HSE predicts that a Li–vacancy defect pair (Li_Ga–V_N) in GaN (gallium nitride) (charge 0, spin 1/2, about Cs symmetry, nucleus: Ga with 4 N at 1.93 to 1.99 Å, 5.27 Å from the atom with the most spin, mean of 2 alike) (remark: this charge is never the stable one; rough, as it's sensitive to the k-mesh; the isotropic part lacks core polarization) has a Fermi contact term for ⁶⁹Ga of 24.9 MHz and an anisotropic part (A∥ − a_iso)/2 of the ⁶⁹Ga hyperfine interaction of 1.82 MHz.